Calculated properties

We ran GGA-PBEsol on anatase titania (space group I4<sub>1</sub>/amd) (+1.6% biaxial strain in the (001) plane, other dimensions held) and found that its E(ε) − E(0) is 8.233 meV atom⁻¹ and its ⟨σ<sub>∥</sub>⟩ (tension positive) is 7.421 GPa.
We ran PBEsol+SOC on AgRhCo4Al6 (space group I4/mmm) (remark: doubtful: it includes the strain energy of another functional's geometry) and found that its formation energy referenced to the P4/mmm phases of RhCo<sub>2</sub>Al<sub>3</sub> and AgCo<sub>2</sub>Al<sub>3</sub> is 23.26 meV atom⁻¹.
When Nb6IrAl (space group Pm-3) is calculated with AM05, the E<sub>form</sub> is -0.32 eV atom⁻¹.
When LaKFr<sub>2</sub>I<sub>6</sub> (space group Fm-3m) is calculated with GGA-PBEsol, the average volume per atom is 52.1 Å³ per atom.
When La<sub>3</sub>CSb (space group Pm-3m) is calculated with HISS+SOC, the computed band gap E<sub>g</sub> is 0.00 eV.
We ran r²SCAN on Sc3RuLi2 (space group P4/mmm) and found that its computed band gap E<sub>g</sub> is 0.00 eV.
We ran r²SCAN on Ca<sub>2</sub>MgNBi (space group P4/mmm) and found that its arithmetic mean of the Voigt and Reuss shear moduli is 53.86 GPa, its aggregate Young's modulus Y (VRH) is 126.7 GPa, its frequency of the highest optical mode at Γ in the computed cell is 415.5 cm-1, its Poisson's ratio (Hill) is 0.176, its polycrystalline longitudinal sound velocity is 5.178 km/s and its transverse acoustic velocity v<sub>T</sub> in polycrystalline form is 3.247 km/s.
When TaRhNiCu (space group I-4m2) is calculated with MACE-MPA-0 (machine-learned potential), the E<sub>form</sub> is -0.35 eV atom⁻¹.
We ran r²SCAN on In2Ga2P3As (space group Cmm2) and found that its average volume per atom is 23.5 Å³ per atom.
We ran PET-OMAD-S (machine-learned potential) on Sc2In2YN5 (space group R-3m) and found that its E<sub>form</sub> is -1.12 eV atom⁻¹.
We ran HSE on BaSrLi (space group I4mm) and found that its density of states within about 0.2 eV of the Fermi energy is 1.086 states/eV per atom.
We ran BLYP on NbMo5 (space group P4/mmm) and found that its average volume per atom is 16.8 Å³ per atom.
We ran r²SCAN on AlGaZn<sub>2</sub> (space group C2/m) (at 16 GPa) and found that its longest Al bond length in the first coordination shell is 2.684 Å and its relative volume variation is -12.94 %.
When tetragonal SRO (space group I4/mcm) (+1% uniaxial strain along [001]) is calculated with PBEsol+DMFT, the largest paramagnetic-state d-shell local moment at long times is 1.219 μB, the max. instantaneous d moment is 1.853 μB and the quasiparticle mass renormalization is 2.652.
When Al<sub>9</sub>LaCa<sub>2</sub> (space group R-3m) is calculated with OFR2 (remark: doubtful: it includes the strain energy of another functional's geometry), the E<sub>form</sub> is -0.34 eV atom⁻¹.
We ran GGA-PBEsol on Sr3CuAg2As3 (space group R32) and found that its average volume per atom is 23.6 Å³ per atom.
When MgLu2HfO6 (space group R3) is calculated with GGA-PBEsol, the wavenumber of the lowest-lying optical phonon at the Brillouin zone centre (negative if imaginary) is 117.0 cm-1, the average ε<sub>∞</sub> is 4.217, the static refractive index n(0) averaged over directions is 2.054 and the linear birefringence (e-ray index minus o-ray index) is -0.058.
We ran HISS on NbTiC (space group Cm) (remark: doubtful: the cell and its end members may not have kept one structure) and found that its formation energy referenced to the P-3m1 phases of Nb<sub>2</sub>C and Ti<sub>2</sub>C is 5.387 meV atom⁻¹.
When RuMo<sub>2</sub>Nb<sub>3</sub> (space group P4/mmm) is calculated with r²SCAN, the density of states within about 0.2 eV of the Fermi energy is 0.683 states/eV per atom, the ħω_p (directional average) is 5.700 eV, the ab-plane unscreened plasma frequency is 6.085 eV, the Drude plasma frequency for light polarized along c is 4.837 eV, the ρ<sub>0λ</sub> averaged over transport directions is 8.669 10⁻¹⁶ Ω m² and the basal-plane ρλ is 7.845 10⁻¹⁶ Ω m².
When GePbCSn (space group P-4m2) is calculated with MACE-MPA-0 (machine-learned potential), the E<sub>form</sub> is 0.69 eV atom⁻¹.
We ran SG4 on CoIrV (space group P6<sub>3</sub>/mmc) (+1.5% biaxial strain in the (0001) plane, other dimensions held) and found that its density of states within about 0.2 eV of the Fermi energy is 0.728 states/eV per atom, its E(ε) − E(0) is 12.17 meV atom⁻¹ and its ⟨σ<sub>∥</sub>⟩ (tension positive) is 10.46 GPa.
We ran HSE on SnZrO<sub>4</sub> (space group I4<sub>1</sub>/amd) and found that its computed lowest direct bandgap is 4.468 eV.
When V<sub>2</sub>HfSrO<sub>8</sub> (space group C2/m) (-1.5% uniaxial strain along [001]) is calculated with r²SCAN, the wavenumber of the lowest-lying optical phonon at the Brillouin zone centre (negative if imaginary) is 39.76 cm-1, the average ε<sub>∞</sub> is 3.618 and the static refractive index n(0) averaged over directions is 1.902.
We ran DFT-LDA on Zn<sub>2</sub>MgBeTe<sub>4</sub> (space group P-42m) and found that its E<sub>form</sub> is -0.46 eV atom⁻¹.
We ran HISS on CrRb<sub>3</sub>O<sub>3</sub>F<sub>3</sub> (space group R3) and found that its computed band gap E<sub>g</sub> is 4.95 eV.
We ran revM11 on zinc cyanamide (ZnCN<sub>2</sub>) (space group I-42d) and found that its computed lowest direct bandgap is 10.48 eV.
We ran r²SCAN on Ga<sub>2</sub>InP<sub>3</sub> (space group I-4m2) (-1.5% biaxial strain in the (001) plane) and found that its computed band gap E<sub>g</sub> is 1.69 eV.
When CdAt<sub>2</sub> (space group R-3m) (at 0.5 GPa) is calculated with optB88-vdW, the average volume per atom is 39.7 Å³ per atom.
We ran optB86b-vdW on BaPdAgSnGe (space group Imm2) and found that its density of states within about 0.2 eV of the Fermi energy is 0.544 states/eV per atom.
Experimentally, LuVO4 (I41/amd) has a band gap of 3.8 eV (single crystal). When lutetium orthovanadate (LuVO<sub>4</sub>) (space group P2/c) is calculated with AM05, the computed lowest direct bandgap is 1.950 eV.
We ran N12 on PNO (space group Cc) and found that its computed lowest direct bandgap is 5.563 eV.
We ran GGA-PBEsol on BaAu2Ga2 (space group I4/mmm) (remark: without LO-TO splitting) and found that its highest Γ-point phonon frequency is 166 cm-1.